Calculated properties

Q: What does SOGGA give for a neutral Ga-site vacancy (VGa) (site 2 of 3) in Ba2Ga4SnZn3 in P-4m2 (30-atom cell, from the pure elements) (remark: doubtful: it includes the strain energy of another functional's geometry)?
A: The formation energy is 1.2 eV.

Task: estimate the rev-vdW-DF2 result for a neutral Te-site vacancy (VTe) (site 2 of 2) in S3TeW2 in P3m1 (36-atom cell, from the pure elements).
Answer: formation energy 1.4 eV

Q: What does LDA give for a neutral Mg vacancy (next to 5 S and 1 Se) in Mg4Pb4S7Se in C2/m (32-atom cell, from the pure elements) (remark: doubtful: it includes the strain energy of another functional's geometry)?
A: The formation energy is 4.3 eV.

Task: estimate the HSE06 result for a neutral As vacancy (site 2 of 6) in InGa3Al2As6 in Pm (48-atom cell, from the pure elements) (remark: doubtful: it includes the strain energy of another functional's geometry).
Answer: formation energy 4.6 eV

Task: estimate the r²SCAN result for a neutral Cu-site vacancy (VCu) in CuInSe3Sr in P21/m (24-atom cell, from the pure elements).
Answer: formation energy 0.5 eV

Task: estimate the r2SCAN+rVV10 result for a neutral Cr-site vacancy (VCr) (6-fold site) in Cr5CuSe8 in I-4m2 (28-atom cell, from the pure elements) (remark: doubtful: it includes the strain energy of another functional's geometry).
Answer: formation energy 3.6 eV

Q: What does PET-OMat-S (machine-learned potential) give for neutral antisite Si on the Ni sublattice (SiNi) in Ni2SiSr in Pmmn (32-atom cell, from the pure elements)?
A: The formation energy is 0.0 eV.

Q: What does LDA give for a neutral Te vacancy in Sc5SbTe4 in I4/m (30-atom cell, from the pure elements) (remark: doubtful: it includes the strain energy of another functional's geometry)?
A: The formation energy is 3.7 eV.

Task: estimate the PET-OMat-S (machine-learned potential) result for a neutral N-site vacancy (VN) (next to 5 Al and 1 Ti) in Al3N4Ti in I4/mmm (40-atom cell, from the pure elements).
Answer: formation energy 4.1 eV

Q: What does HSE06 give for a neutral Mg vacancy in MgLaGa2Al in I-4m2 (25-atom cell, from the pure elements) (remark: doubtful: it includes the strain energy of another functional's geometry)?
A: The formation energy is 0.8 eV.

Q: What does HSE06 give for a neutral Ga-site vacancy (VGa) (5-fold site) in AuCu4Ga3Y2 in P-4m2 (30-atom cell, from the pure elements) (remark: doubtful: it includes the strain energy of another functional's geometry)?
A: The formation energy is 1.1 eV.

Q: What does HSE06 give for a neutral Ge-site vacancy (VGe) (site 1 of 6) in CGe6Si in R3m (32-atom cell, from the pure elements) (remark: doubtful: it includes the strain energy of another functional's geometry)?
A: The formation energy is 2.6 eV.